Calculated properties

compound; case; functional; remark; result
regular Si-Si bond with added Cl near the interface of nitrided SiO2 on Si(001); 1.2 Å from interface 1 on the Si side; HSE06 hybrid DFT; one site in one model; "total spin moment in charge state +1 0.00 Bohr magnetons; d_min of the Cl atom (bond to Si, q = +1) 2.126 Å; IAO partial charge on Cl (charge state +1) -0.23 e"
anatase TiO2 with 2 Nd for Ti and 1 O vacancy in 16 formula units; lowest arrangement found, stress-free, space group P1, the ideal anatase cell's axes a ≤ b; DFT (PBEsol); "the same calculation in r2SCAN+rVV10 missed its lab check; the anatase cell is partly reconstructed; functionals give different space groups; the cell is polar, so this may be a frozen ferroelectric's response"; "soft-mode frequency (E ∥ a) 231 cm-1; c-axis soft-mode frequency 293 cm-1; fractional soft-mode contribution to ε_ion along a 0.13; c-axis soft-mode contribution normalized to the c-axis ionic dielectric constant 0.12"
gas-phase protolysis Pt(CH3)2(NH2)Cp + NH3 → Pt(CH3)(NH2)2Cp + CH4; -; r2SCAN-D4//ωB97X-D3(BJ); the same calculation in ωB97M-V missed its lab check on transition metals' reaction enthalpies; heat of reaction ΔH at 298 K 21.9 kJ/mol
O3 adsorbed on Ru(10-15) precovered with 2.2 tmm per nm²; 1.35 nm² cell, tmm: trimethylenemethane; RPBE//rev-vdW-DF2; "the same calculation in rev-vdW-DF2 missed its lab check on clean surfaces; an adsorbed state may be short-lived; it may split as it lands; the layer has a lower arrangement that the search missed; the search may have missed a lower arrangement of the layer"; adsorbate binding energy (negative = attractive) -3.64 eV
wurtzite GaN; nearest-neighbor Li_i–Li_Ga pair, charge +1, spin 1, about Cs symmetry, nucleus: N with 3 Ga at 1.94 to 1.98 Å and 1 Li at 1.96 Å, with the most spin, mean of 2 alike; PBEsol on HSE06 geometries; -; "¹⁴N isotropic hyperfine coupling constant 6.30 MHz; ¹⁴N anisotropic hyperfine constant b (A∥ = a + 2b) 10.2 MHz; ¹⁴N nuclear quadrupole coupling constant 1.24 MHz; spin density integrated over the atom's Voronoi cell 0.454 electrons"
a-In–Ga–Zn–O with cation ratio In:Ga:Zn = 5:1:6; "O atom (bonded to 1 In and 4 Zn; to 2 In and 2 Zn without the defect; 3.71 Å from the defect) at interstitial H (charge -1; as a hydroxyl; nearest metals Zn at 2.2 Å, Zn at 2.4 Å, In at 2.5 Å, Zn at 2.7 Å and In at 2.7 Å)"; LAK on r2SCAN geometries; "such values missed their lab check; a learned potential made the glass; it may ionize in a larger cell; metals trap two of the electrons, and in HSE06 such forms are almost never as stable as charge +1"; oxygen-17 quadrupolar coupling C_Q 3.09 MHz
the gas-phase ligand exchange Sc(C2H5)2Cl + Zn(C2H5)2 → Sc(C2H5)3 + Zn(C2H5)Cl; -; CCSD(T)//ωB97X-D3(BJ); not checked against measurements; heat of reaction ΔH at 298 K 81.0 kJ/mol
amorphous In-Ga-O with In:Ga = 1:2; "In atom (bonded to 5 O; 3.61 Å from the defect) at an O vacancy holding two H (charge 0; as two H on metals; the missing O was bonded to 2 Ga; nearest metals Ga at 1.7 Å, Ga at 1.9 Å, Ga at 2.6 Å, In at 3.4 Å and In at 3.5 Å)"; r2SCAN meta-GGA; "such values missed their lab check, which had only other elements; a learned potential made the glass; includes a lasting rearrangement of the glass"; "C_Q(¹¹⁵In) -202 MHz; EFG asymmetry parameter η 0.74"